DFT results

According to r2SCAN on HSE06 geometries, the Ti-Ca pair (Ti_Hf–Ca_Hf) in monoclinic hafnium oxide (P2₁/c) (charge -1, spin 1/2, about C1 symmetry, nucleus: O with 3 Hf at 2.15 to 2.18 Å and 1 O at 2.16 Å, with the most spin) (remark: this charge is never the stable one; in a test radical the isotropic part was over 25% off the all-electron value) has an isotropic ¹⁷O hyperfine coupling a of -97.9 MHz and an axial ¹⁷O hyperfine coupling b (A∥ = a + 2b) of -87.7 MHz. According to DD-PBE0 on HSE06 geometries, the Hf-Hf pair (Hf_La–Hf_La) in A-lanthanum oxide (charge +1, spin 1/2, about C1 symmetry, nucleus: O with 1 Hf at 2.02 Å and 3 La at 2.46 to 2.72 Å, part of the defect, 2.02 Å from the atom with the most spin) (remark: this charge is never the stable one) has an isotropic ¹⁷O hyperfine coupling a of -9.27 MHz, an axial ¹⁷O hyperfine coupling b (A∥ = a + 2b) of -1.07 MHz, a quadrupole coupling eQVzz/h of ¹⁷O of 0.92 MHz and a net spin on the atom (in its Voronoi cell) of 0.009 electrons. According to HSE, the vacancy-Al pair (V_O–Al_Ge) in quartz-type germanium dioxide (charge 0, spin 1/2, about C1 symmetry, nucleus: O with 2 Ge at 1.74 to 1.78 Å, 1.78 Å from the atom with the most spin) has an isotropic ¹⁷O hyperfine coupling a of -28.6 MHz, an axial ¹⁷O hyperfine coupling b (A∥ = a + 2b) of -22.1 MHz, a net spin on the atom (in its Voronoi cell) of 0.123 electrons, a net s spin on the atom (in its PAW sphere) of 0.004 electrons and a net p spin on the atom (in its PAW sphere) of 0.107 electrons. At the DD-PBE0 on HSE06 geometries level, Pd on the Al site (Pd_Al) in sapphire (alumina) (charge 0, spin 1/2, about C1 symmetry, nucleus: O with 4 Al at 1.85 to 1.98 Å, 4.7 Å from the atom with the most spin) shows an isotropic ¹⁷O hyperfine coupling a of -3.40 MHz, an axial ¹⁷O hyperfine coupling b (A∥ = a + 2b) of -1.26 MHz, a quadrupole coupling eQVzz/h of ¹⁷O of 2.82 MHz and a net spin on the atom (in its Voronoi cell) of 0.007 electrons. At the HSE level, C on O's site next to Ti on Zr's site in monoclinic ZrO2 (P21/c) (charge -1, spin 1/2, on the O site with 4 Zr at a mean 2.21 Å, about C1 symmetry, nucleus: O with 3 Zr at 2.05 to 2.17 Å, 2.98 Å from the atom with the most spin) (remark: this charge is never the stable one) shows an isotropic ¹⁷O hyperfine coupling a of -6.82 MHz, an axial ¹⁷O hyperfine coupling b (A∥ = a + 2b) of -3.37 MHz, a quadrupole coupling eQVzz/h of ¹⁷O of -0.68 MHz, a field-gradient asymmetry η of 0.28, a net spin on the atom (in its Voronoi cell) of 0.024 electrons and a net s spin on the atom (in its PAW sphere) of 0.001 electrons. According to r2SCAN on HSE06 geometries, the In-Ca pair (In_Ga–Ca_Ga) in monoclinic gallium oxide (charge 0, spin 1/2, on the Ga site with 6 O at a mean 2.00 Å and the Ga site with 6 O at a mean 2.00 Å, about C1 symmetry, nucleus: O with 3 Ga at 1.84 to 1.97 Å, 2.79 Å from the atom with the most spin) (remark: in a test radical the isotropic part was over 25% off the all-electron value) has an isotropic ¹⁷O hyperfine coupling a of -18.7 MHz and an axial ¹⁷O hyperfine coupling b (A∥ = a + 2b) of -16.3 MHz. According to DD-PBE0 on HSE06 geometries, the La-F pair (La_Zr–F_O) in ordered Hf₀.₅Zr₀.₅O₂ (Pc) (polar orthorhombic phase, Hf and Zr in alternate (001) planes, charge +1, spin 1/2, on the O site with 2 Hf and 1 Zr at a mean 2.11 Å, about C1 symmetry, nucleus: O with 1 O at 2.07 Å, 1 Hf at 2.09 Å, 1 Zr at 2.12 Å and 1 La at 2.32 Å, with the most spin) (remark: a lower, rearranged state exists) has an isotropic ¹⁷O hyperfine coupling a of -56.3 MHz, an axial ¹⁷O hyperfine coupling b (A∥ = a + 2b) of -84.6 MHz, a quadrupole coupling eQVzz/h of ¹⁷O of -8.75 MHz and a net spin on the atom (in its Voronoi cell) of 0.514 electrons. According to r2SCAN on HSE06 geometries, the vacancy-Al pair (V_O–Al_Ti) in antiferrodistortive strontium titanate (charge +2, spin 1/2, on the O site with 4 Sr and 2 Ti at a mean 2.49 Å, about C1 symmetry, nucleus: O with 1 Al at 1.85 Å, 1 Ti at 1.93 Å and 3 Sr at 2.74 to 2.85 Å, 2.64 Å from the atom with the most spin, mean of 2 alike) (remark: some of the distortion may be the host's own; in a test radical the isotropic part was over 25% off the all-electron value) has an isotropic ¹⁷O hyperfine coupling a of -2.42 MHz and an axial ¹⁷O hyperfine coupling b (A∥ = a + 2b) of -3.90 MHz. According to HSE, Ti on the Hf site (Ti_Hf) in hafnon (hafnium silicate) (charge -2, spin 1, about Cs symmetry, nucleus: O with 1 Si at 1.59 Å, 1 Hf at 2.00 Å and 1 Ti at 2.71 Å, 2.71 Å from the atom with the most spin) has an isotropic ¹⁷O hyperfine coupling a of -15.3 MHz, an axial ¹⁷O hyperfine coupling b (A∥ = a + 2b) of -1.51 MHz, a quadrupole coupling eQVzz/h of ¹⁷O of -3.72 MHz, a field-gradient asymmetry η of 0.29, a net spin on the atom (in its Voronoi cell) of 0.030 electrons and a net s spin on the atom (in its PAW sphere) of 0.003 electrons. According to DD-PBE0 on HSE06 geometries, the Mg-Li pair (Mg_Zn–Li_Zn) in wurtzite zinc oxide (charge 0, spin 1/2, about Cs symmetry, nucleus: O with 1 Li at 1.89 Å, 1 Mg at 1.93 Å and 2 Zn at 1.94 Å, 3.36 Å from the atom with the most spin) has an isotropic ¹⁷O hyperfine coupling a of -1.93 MHz, an axial ¹⁷O hyperfine coupling b (A∥ = a + 2b) of -3.45 MHz, a quadrupole coupling eQVzz/h of ¹⁷O of 2.95 MHz and a net spin on the atom (in its Voronoi cell) of 0.019 electrons. According to HSE, Li on the Mg site (Li_Mg) in rock-salt magnesium oxide (charge +1, spin 1, about Cs symmetry, nucleus: O with 6 Mg at 2.08 to 2.14 Å, 2.96 Å from the atom with the most spin, mean of 2 alike) (remark: HSE06, which gave the structure, may spread the hole too far) has an isotropic ¹⁷O hyperfine coupling a of -0.97 MHz, an axial ¹⁷O hyperfine coupling b (A∥ = a + 2b) of -2.99 MHz, a quadrupole coupling eQVzz/h of ¹⁷O of -0.86 MHz, a field-gradient asymmetry η of 0.43, a net spin on the atom (in its Voronoi cell) of 0.034 electrons and a net s spin on the atom (in its PAW sphere) of 0.001 electrons. At the HSE level, the Li-Mg pair (Liᵢ–Mg_Si) in alpha-quartz silica (charge 0, spin 1/2, about C1 symmetry, nucleus: O with 2 Si at 1.59 to 1.63 Å, 2.53 Å from the atom with the most spin) shows an isotropic ¹⁷O hyperfine coupling a of -1.72 MHz, an axial ¹⁷O hyperfine coupling b (A∥ = a + 2b) of -8.48 MHz, a quadrupole coupling eQVzz/h of ¹⁷O of -5.10 MHz, a field-gradient asymmetry η of 0.29, a net spin on the atom (in its Voronoi cell) of 0.043 electrons and a net s spin on the atom (in its PAW sphere) of 0.001 electrons. At the r2SCAN on HSE06 geometries level, the vacancy-N pair (V_In–N_O) in bixbyite indium oxide (Ia-3) (charge +1, spin 1/2, on the In site with 6 O at a mean 2.19 Å, about C1 symmetry, nucleus: O with 1 N at 1.36 Å and 2 In at 2.30 to 2.33 Å, 1.36 Å from the atom with the most spin, mean of 2 alike) (remark: this charge is never the stable one; in a test radical the isotropic part was over 25% off the all-electron value) shows an isotropic ¹⁷O hyperfine coupling a of -23.4 MHz and an axial ¹⁷O hyperfine coupling b (A∥ = a + 2b) of -21.2 MHz. At the r2SCAN on HSE06 geometries level, Ir on the Ti site (Ir_Ti) in rutile titanium dioxide (P4₂/mnm) (charge +2, spin 3/2, about D2h symmetry, nucleus: O with 3 Ti at 1.93 to 2.00 Å, 4.56 Å from the atom with the most spin, mean of 8 alike) (remark: in a test radical the isotropic part was over 25% off the all-electron value) shows an isotropic ¹⁷O hyperfine coupling a of -0.32 MHz and an axial ¹⁷O hyperfine coupling b (A∥ = a + 2b) of -0.44 MHz. According to r2SCAN on HSE06 geometries, the W-Mg pair (W_In–Mg_Zn) in IGZO (InGaZnO₄) (P2/m) (Ga and Zn ordered in rows, charge +2, spin 1/2, on the In site with 6 O at a mean 2.19 Å, about C1 symmetry, nucleus: O with 1 W at 2.01 Å, 1 Zn at 2.06 Å and 2 In at 2.22 to 2.24 Å, 2.01 Å from the atom with the most spin, the higher in isotropic coupling's size of 2 such) (remark: sensitive to the k-mesh; in a test radical the isotropic part was over 25% off the all-electron value) has an isotropic ¹⁷O hyperfine coupling a of -10.5 MHz and an axial ¹⁷O hyperfine coupling b (A∥ = a + 2b) of -4.60 MHz. According to HSE, Al on Si's site in ZrSiO4 (I41/amd) (charge +1, spin 1, about C2 symmetry, nucleus: O with 1 Si at 1.63 Å and 2 Zr at 2.12 to 2.34 Å, 2.79 Å from the atom with the most spin, mean of 2 alike) (remark: a lower, rearranged state exists) has an isotropic ¹⁷O hyperfine coupling a of -2.66 MHz, an axial ¹⁷O hyperfine coupling b (A∥ = a + 2b) of -3.07 MHz, a quadrupole coupling eQVzz/h of ¹⁷O of 2.90 MHz, a field-gradient asymmetry η of 0.87, a net spin on the atom (in its Voronoi cell) of 0.033 electrons and a net s spin on the atom (in its PAW sphere) of 0.001 electrons. At the PBEsol on HSE06 geometries level, Mn on Y's site in cubic Y2O3 (Ia-3) (charge -1, spin 5/2, on the Y site with 6 O at a mean 2.28 Å, about S6 symmetry, nucleus: O with 3 Y at 2.22 to 2.29 Å and 1 Mn at 2.30 Å, 2.3 Å from the atom with the most spin, mean of 6 alike) shows an isotropic ¹⁷O hyperfine coupling a of -5.89 MHz, an axial ¹⁷O hyperfine coupling b (A∥ = a + 2b) of -0.84 MHz, a quadrupole coupling eQVzz/h of ¹⁷O of -1.73 MHz and a net spin on the atom (in its Voronoi cell) of 0.056 electrons.